Calculated properties

Crystal  Symmetry  Theory  Result
Sr2SiN2  Cmce  r²SCAN  NN Si–N separation 1.71 Å; NN Sr–N separation 2.58 Å
Ba3Mg4Ge4  Immm  r²SCAN  minimum Ge–Ge interatomic distance 2.64 Å; NN Mg–Ge separation 2.85 Å; NN Ba–Ge separation 3.37 Å
Ag6TcF12  R-3  r²SCAN  NN Tc–F separation 1.94 Å; NN Ag–F separation 2.18 Å
La5Y3  Pmmm  r²SCAN  NN La–Y separation 3.70 Å; minimum La–La interatomic distance 3.71 Å
Na6Si2Se7  C2/c  r²SCAN+rVV10  NN Si–Se separation 2.25 Å; NN Na–Se separation 2.81 Å
Ca2AtBr3  R-3m  r²SCAN+rVV10  NN Ca–Br separation 2.89 Å; NN Ca–At separation 3.19 Å
EuAg5In  Pnma  r²SCAN  minimum Ag–Ag interatomic distance 2.76 Å; NN Ag–In separation 2.76 Å; NN Eu–Ag separation 3.22 Å
Sm3WO6(BO3)  P63  r²SCAN  NN B–O separation 1.37 Å; NN W–O separation 1.87 Å; NN Sm–O separation 2.31 Å
RbHfSe2F  P21/m  r²SCAN+rVV10  NN Hf–F separation 1.97 Å; NN Hf–Se separation 2.62 Å; NN Rb–F separation 2.70 Å
AlAsSe4  C2/c  r²SCAN+rVV10  NN As–Se separation 2.33 Å; NN Al–Se separation 2.40 Å
Hf2TiPdN  P4/mmm  r²SCAN  NN Ti–N separation 2.05 Å; NN Hf–N separation 2.19 Å; NN Hf–Pd separation 3.00 Å
Ta3Rh4In  Pmma  r²SCAN  NN Ta–Rh separation 2.71 Å; NN Rh–In separation 2.78 Å
La8RhAl2  Immm  r²SCAN  NN La–Rh separation 2.85 Å; minimum La–La interatomic distance 3.27 Å; NN La–Al separation 3.37 Å
PbGa2Cl6  C2/c  r²SCAN+rVV10  NN Ga–Cl separation 2.16 Å; NN Pb–Cl separation 2.69 Å
LaAgAs2  Fmm2  r²SCAN  minimum As–As interatomic distance 2.50 Å; NN Ag–As separation 2.76 Å; NN La–As separation 3.09 Å
FeGeOSe  P212121  r²SCAN  NN Ge–O separation 1.83 Å; NN Fe–O separation 1.93 Å; NN Ge–Se separation 2.56 Å
TiBr4  P21/c  r²SCAN+rVV10  NN Ti–Br separation 2.32 Å
SrFe2F6  C2/m  r²SCAN+U  NN Fe–F separation 2.01 Å; NN Sr–F separation 2.43 Å
ZnFe2O4  R3m  r²SCAN+U  NN Fe–O separation 1.90 Å; NN Zn–O separation 1.95 Å
Fr2KMoCl6  Fm-3m  r²SCAN+U+rVV10  NN Mo–Cl separation 2.47 Å; NN K–Cl separation 2.93 Å; NN Fr–Cl separation 3.83 Å
Pt7Ge  Fm-3m  r²SCAN  NN Pt–Ge separation 2.78 Å; minimum Pt–Pt interatomic distance 2.78 Å
Y2PdZn  Fm-3m  r²SCAN  NN Y–Pd separation 3.06 Å; NN Y–Zn separation 3.06 Å
MoNi2Pd  P4/mmm  r²SCAN  NN Mo–Ni separation 2.59 Å; NN Ni–Pd separation 2.64 Å
Sr2Al2Ge2P  C2/m  r²SCAN  NN Al–P separation 2.36 Å; NN Al–Ge separation 2.57 Å; NN Sr–P separation 2.99 Å
tantalite-(Mn) (MnTa2O6)  -  r²SCAN+U  NN Ta–O separation 1.94 Å; NN Mn–O separation 2.06 Å
Fe2(SeO4)3  P21/c  r²SCAN+U  NN Se–O separation 1.63 Å; NN Fe–O separation 1.97 Å
LaMg2In  F-43m  r²SCAN  NN La–In separation 3.24 Å; minimum Mg–Mg interatomic distance 3.24 Å
Ni3Cu  Pmm2  r²SCAN  minimum Cu–Cu interatomic distance 2.46 Å; minimum Ni–Ni interatomic distance 2.46 Å
Tl3Cu2PdBr8  P-3m1  r²SCAN+U+rVV10  NN Cu–Br separation 2.28 Å; NN Pd–Br separation 2.58 Å; NN Tl–Br separation 3.08 Å
BaSO3  P21/m  r²SCAN  NN S–O separation 1.53 Å; NN Ba–O separation 2.79 Å
C15H13NO2  P-1  r²SCAN+rVV10  NN C–H separation 1.08 Å; NN O–N separation 1.23 Å; minimum C–C interatomic distance 1.35 Å
Ta3SiS6  P63/mcm  r²SCAN  NN Ta–S separation 2.47 Å; NN Si–S separation 2.55 Å